Computed values

[LAK on r2SCAN geometries] amorphous InGaZnO4 generated with a cooling rate of 3 K/ps, H atom (of a hydroxyl; nearest O at 0.984 and 1.84 Å; its O has Zn at 1.97 Å (which has 4 O), Zn at 2.05 Å (4 O), In at 2.22 Å (5 O)) at an O vacancy holding two H (charge +2; as one H on metal and a hydroxyl; the missing O was bonded to 3 Ga; nearest metals Ga at 1.6 Å, Ga at 2.1 Å, Ga at 2.7 Å, Ga at 2.9 Å and In at 3.4 Å) (remark: such values missed their lab check, which had only other elements; a learned potential made the glass; includes a lasting rearrangement of the glass): ²H quadrupolar coupling constant (C_Q) = 0.238 MHz, asymmetry parameter η of the electric field gradient tensor = 0.01